[transition-state theory on ωB97M-V//r²SCAN+rVV10] OH- and NH-terminated β-Si3N4(0001) (6.0 OH/nm², 6.0 NH/nm²), reaction O-[C4H12NSi]* + Hf(NMe2)4 → O-Hf(NMe2)3* + [C4H12NSi]NMe2 (Hf(NMe2)4 = tetrakis(dimethylamido)hafnium) at a full inhibitor layer of bis(dimethylamino)dimethylsilane (bound by SiMe2(NMe2)2 + H* → SiC4H12N* + C2H7N; 2.0 per nm²), A = 1.50 nm², P = 10 Pa (remark: not checked against measurements; from a constrained structure, not a true saddle; the final products' energy is unknown; the slab has a lower form; with estimated vibrations): common logarithm of the net per-site reaction rate in s⁻¹ at 150 °C, competition from other reactions ignored = -33.0, common logarithm of the net per-site reaction rate in s⁻¹ at 250 °C, competition from other reactions ignored = -27.3, common logarithm of the net per-site reaction rate in s⁻¹ at 350 °C, competition from other reactions ignored = -23.3
[transition-state theory on optB88-vdW//r²SCAN+rVV10] pristine (100) surface of TiN, reaction NMe3 → C3H8N* + H* (by C-H scission, on the surface's metal atoms; NMe3 = trimethylamine), A = 1.16 nm², P = 10 Pa (remark: r2SCAN+rVV10 missed its lab check on sticking probabilities; assumes that the H is carried off): common logarithm of the net per-site reaction rate in s⁻¹ at 150 °C, competition from other reactions ignored = -8.9, common logarithm of the net per-site reaction rate in s⁻¹ at 250 °C, competition from other reactions ignored = -7.2, common logarithm of the net per-site reaction rate in s⁻¹ at 350 °C, competition from other reactions ignored = -6.1, common logarithm of the net per-site reaction rate in s⁻¹ at 450 °C, competition from other reactions ignored = -5.2
[transition-state theory on HSE06-D3(BJ)//r²SCAN+rVV10] amorphous Al2O3 with 7.2 OH per nm², reaction O-H* + MoO2Cl2 → O-MoO2Cl* + HCl at a full inhibitor layer of CF3COOH (bound by CF3COOH + OH* → C2O2F3* + H2O; 3.6 per nm²), less one molecule per cell,, 1.11 nm² cell, gas at 10 Pa (remark: not checked against measurements; one patch of a glass that a learned potential made; the slab has a lower form; with estimated vibrations): common logarithm of the net per-site reaction rate in s⁻¹ at 250 °C, competition from other reactions ignored = 2.4, common logarithm of the net per-site reaction rate in s⁻¹ at 400 °C, competition from other reactions ignored = 1.5, common logarithm of the net per-site reaction rate in s⁻¹ at 550 °C, competition from other reactions ignored = 1.0
[transition-state theory on rev-vdW-DF2//r²SCAN+rVV10] clean ruthenium (0001) surface, reaction Hf(OtBu)4 → Hf(OtBu)3* + OtBu* (Hf(OtBu)4 = tetrakis(tert-butoxo)hafnium) at a full inhibitor layer of pyridine (bound by pyridine → pyridine*; 2.5 per nm²), A = 1.57 nm², P = 10 Pa (remark: not checked against measurements; the inhibitors move aside, over an unknown barrier; the product can fall back, so it assumes a further step that takes 1 s; with estimated vibrations): common logarithm of the net per-site reaction rate in s⁻¹ at 150 °C, competition from other reactions ignored = -23.4, common logarithm of the net per-site reaction rate in s⁻¹ at 250 °C, competition from other reactions ignored = -22.3, common logarithm of the net per-site reaction rate in s⁻¹ at 350 °C, competition from other reactions ignored = -21.6
[transition-state theory on optB88-vdW//r²SCAN+rVV10] amorphous SiO2 surface bearing 4.1 OH groups per nm², reaction [C4H10O3P]* + Ru(dmbd)(CO)3 → [C4H10O3P]Ru(dmbd)(CO)2* + CO (Ru(dmbd)(CO)3 = tricarbonyl(2,3-dimethylbutadiene)ruthenium) at a full inhibitor layer of butylphosphonic acid (bound by BuPO3H2 + OH* → PC4H10O3* + H2O; 3.4 per nm²), less one molecule per cell,, A = 1.45 nm², P = 10 Pa (remark: not checked against measurements; a higher saddle may lie on the way; an unconfirmed saddle; one patch of a glass that a learned potential made; the reference layer relaxed to a lower form; the slab has a lower form; with estimated vibrations): common logarithm of the net per-site reaction rate in s⁻¹ at 150 °C, competition from other reactions ignored = -9.6, common logarithm of the net per-site reaction rate in s⁻¹ at 250 °C, competition from other reactions ignored = -8.0, common logarithm of the net per-site reaction rate in s⁻¹ at 350 °C, competition from other reactions ignored = -6.8
[transition-state theory on optB88-vdW//r²SCAN+rVV10] clean tungsten (110) surface, reaction Hf(MeCp)2Me(OMe) → C14H19HfO* + H* (by C-H scission; Hf(MeCp)2Me(OMe) = methoxo(methyl)bis(methylcyclopentadienyl)hafnium) at a full inhibitor layer of trimethoxy(propyl)silane (bound by Si(nPr)(OMe)3 → SiC5H13O2* + CH2O* + ½ H2; 2.0 per nm²), A = 1.48 nm², P = 10 Pa (remark: not checked against measurements; a product has no bond to the surface, and might desorb; assumes that the H is carried off; the reference layer relaxed to a lower form; with estimated vibrations): common logarithm of the net per-site reaction rate in s⁻¹ at 150 °C, competition from other reactions ignored = -11.3, common logarithm of the net per-site reaction rate in s⁻¹ at 250 °C, competition from other reactions ignored = -9.4, common logarithm of the net per-site reaction rate in s⁻¹ at 350 °C, competition from other reactions ignored = -8.6
[transition-state theory on ωB97M-V//r²SCAN+rVV10] hydroxylated hexagonal La2O3(0001), with 10.0 OH per nm², reaction BuSH → SBu* + H* (by S-H scission; BuSH = butanethiol), 1.20 nm² cell, gas at 10 Pa (remark: r2SCAN+rVV10 missed its lab check on sticking probabilities; includes a rearrangement of the surface; no saddle was found; the product can fall back, so it assumes a further step that takes 1 s; the slab has a lower form; the surface has many forms, and lower ones may exist; with estimated vibrations): common logarithm of the net per-site reaction rate in s⁻¹ at 150 °C, competition from other reactions ignored = 0.0, common logarithm of the net per-site reaction rate in s⁻¹ at 250 °C, competition from other reactions ignored = -2.6, common logarithm of the net per-site reaction rate in s⁻¹ at 350 °C, competition from other reactions ignored = -4.3, common logarithm of the net per-site reaction rate in s⁻¹ at 450 °C, competition from other reactions ignored = -5.5
[transition-state theory on rev-vdW-DF2//r²SCAN+rVV10] amorphous Ta2O5 surface bearing 4.7 OH groups per nm², reaction O-H* + HfCp2Me2 → O-Hf(C5H5)2Me* + CH4 (HfCp2Me2 = bis(cyclopentadienyl)dimethylhafnium), A = 1.27 nm², P = 10 Pa (remark: this method missed its lab check on sticking probabilities; one patch of a glass that a learned potential made; the saddle covers only part of the step; the slab has a lower form): common logarithm of the net per-site reaction rate in s⁻¹ at 150 °C, competition from other reactions ignored = 4.1, common logarithm of the net per-site reaction rate in s⁻¹ at 250 °C, competition from other reactions ignored = 4.1, common logarithm of the net per-site reaction rate in s⁻¹ at 350 °C, competition from other reactions ignored = 3.8, common logarithm of the net per-site reaction rate in s⁻¹ at 450 °C, competition from other reactions ignored = 3.2
[transition-state theory on rev-vdW-DF2//r²SCAN+rVV10] Si0.5Ge0.5(100)-(2×1), with one H on each dimer atom, reaction Ge-H* + SiH3Me → Ge-SiH2Me* + H2 (SiH3Me = methylsilane), 1.22 nm² cell, gas at 10 Pa (remark: this method missed its lab check on sticking probabilities; one random arrangement of the alloy): common logarithm of the net per-site reaction rate in s⁻¹ at 150 °C, competition from other reactions ignored = -16.8, common logarithm of the net per-site reaction rate in s⁻¹ at 250 °C, competition from other reactions ignored = -13.2, common logarithm of the net per-site reaction rate in s⁻¹ at 350 °C, competition from other reactions ignored = -10.8, common logarithm of the net per-site reaction rate in s⁻¹ at 450 °C, competition from other reactions ignored = -9.0
[transition-state theory on r²SCAN+rVV10] bare Mo(110), reaction Mo(cht)(CO)3 → Mo(cht)(CO)3* (between the inhibitors; Mo(cht)(CO)3 = tricarbonyl(cycloheptatriene)molybdenum) at a full inhibitor layer of ethanol (bound by EtOH → C2H5O* + ½ H2; 5.9 per nm²), less one molecule per cell,, 1.54 nm² cell, gas at 10 Pa (remark: not checked against measurements; from a constrained structure, not a true saddle; the inhibitors move aside, over an unknown barrier; the reference layer relaxed to a lower form; the top may be a constrained point on the way into the layer; with estimated vibrations): common logarithm of the net per-site reaction rate in s⁻¹ at 150 °C, competition from other reactions ignored = -9.4, common logarithm of the net per-site reaction rate in s⁻¹ at 250 °C, competition from other reactions ignored = -8.4, common logarithm of the net per-site reaction rate in s⁻¹ at 350 °C, competition from other reactions ignored = -7.7
[transition-state theory on HSE06-D3(BJ)//r²SCAN+rVV10] hydroxylated monoclinic ZrO2(-111), with 4.5 bridging OH per nm², carrying the product of MoCl5 → MoCl4* + Cl*, reaction MoCl4* + H2 → MoHCl3* + HCl, 1.33 nm² cell, gas at 10 Pa (remark: not checked against measurements; an unconfirmed saddle; the precursor's own reaction is doubtful; the reference surface relaxed to a lower form; with estimated vibrations): common logarithm of the net per-site reaction rate in s⁻¹ at 150 °C, competition from other reactions ignored = -14.6, common logarithm of the net per-site reaction rate in s⁻¹ at 250 °C, competition from other reactions ignored = -11.2, common logarithm of the net per-site reaction rate in s⁻¹ at 350 °C, competition from other reactions ignored = -8.9, common logarithm of the net per-site reaction rate in s⁻¹ at 450 °C, competition from other reactions ignored = -7.2
[transition-state theory on rev-vdW-DF2//r²SCAN+rVV10] amorphous HfO2 surface bearing 6.7 OH groups per nm², reaction C3H9Si* + H2 → C3H10Si + H* at a full inhibitor layer of (dimethylamino)trimethylsilane (bound by SiMe3(NMe2) + H* → SiC3H9* + C2H7N; 2.5 per nm²), A = 1.19 nm², P = 10 Pa (remark: r2SCAN+rVV10 missed its lab check on layers' densities and losses; one patch of a glass that a learned potential made; with estimated vibrations): common logarithm of the net per-site reaction rate in s⁻¹ at 150 °C, competition from other reactions ignored = -26.5, common logarithm of the net per-site reaction rate in s⁻¹ at 250 °C, competition from other reactions ignored = -21.1, common logarithm of the net per-site reaction rate in s⁻¹ at 350 °C, competition from other reactions ignored = -17.4, common logarithm of the net per-site reaction rate in s⁻¹ at 450 °C, competition from other reactions ignored = -14.7
[transition-state theory on optB88-vdW//r²SCAN+rVV10] clean copper (111) surface, reaction [C2H4]H* + RuO4 → [C2H4]ORuO2(OH)* at a full inhibitor layer of iodoethane (bound by EtI → C2H5* + I*; 2.7 per nm²), A = 1.48 nm², P = 10 Pa (remark: not checked against measurements; an upper limit; with estimated vibrations): common logarithm of the net per-site reaction rate in s⁻¹ at 150 °C, competition from other reactions ignored = 4.3, common logarithm of the net per-site reaction rate in s⁻¹ at 250 °C, competition from other reactions ignored = 4.3, common logarithm of the net per-site reaction rate in s⁻¹ at 350 °C, competition from other reactions ignored = 4.2
[transition-state theory on rev-vdW-DF2//r²SCAN+rVV10] amorphous TiO2 with 4.1 OH per nm², reaction O-H* + MoO2Cl2 → O-MoO2Cl* + HCl at a full inhibitor layer of trimethoxy(propyl)silane (bound by Si(nPr)(OMe)3 + H* → SiC5H13O2* + CH4O; 2.0 per nm²), less one molecule per cell,, 1.46 nm² cell, gas at 10 Pa (remark: not checked against measurements; one patch of a glass that a learned potential made; with estimated vibrations): common logarithm of the net per-site reaction rate in s⁻¹ at 250 °C, competition from other reactions ignored = -0.6, common logarithm of the net per-site reaction rate in s⁻¹ at 400 °C, competition from other reactions ignored = -0.6, common logarithm of the net per-site reaction rate in s⁻¹ at 550 °C, competition from other reactions ignored = -0.6
[transition-state theory on r²SCAN+rVV10] amorphous WO3 with 4.1 OH per nm² (a model of tungsten's native oxide), reaction C4H9S* + H2O → BuSH + OH* at a full inhibitor layer of butanethiol (bound by BuSH + OH* → C4H9S* + H2O; 4.1 per nm²), 1.46 nm² cell, gas at 10 Pa (remark: this method missed its lab check on layers' densities and losses; an approximate top, which may be no true saddle; one patch of a glass that a learned potential made; the loss may only thin the layer; with estimated vibrations): common logarithm of the net per-site reaction rate in s⁻¹ at 150 °C, competition from other reactions ignored = -9.5, common logarithm of the net per-site reaction rate in s⁻¹ at 250 °C, competition from other reactions ignored = -7.1, common logarithm of the net per-site reaction rate in s⁻¹ at 350 °C, competition from other reactions ignored = -5.4, common logarithm of the net per-site reaction rate in s⁻¹ at 450 °C, competition from other reactions ignored = -4.2
[transition-state theory on optB88-vdW//r²SCAN+rVV10] Cu2O(100) with 5.6×10¹⁴ cm⁻² bridging OH (copper native oxide model), reaction RuCpEt(CO)2 → Ru(C5H5)Et(CO)* + CO (RuCpEt(CO)2 = dicarbonyl(cyclopentadienyl)(ethyl)ruthenium), A = 1.43 nm², P = 10 Pa (remark: r2SCAN+rVV10 missed its lab check on sticking probabilities; a lower path may exist; with estimated vibrations): common logarithm of the net per-site reaction rate in s⁻¹ at 150 °C, competition from other reactions ignored = -12.1, common logarithm of the net per-site reaction rate in s⁻¹ at 250 °C, competition from other reactions ignored = -10.2, common logarithm of the net per-site reaction rate in s⁻¹ at 350 °C, competition from other reactions ignored = -8.8, common logarithm of the net per-site reaction rate in s⁻¹ at 450 °C, competition from other reactions ignored = -7.8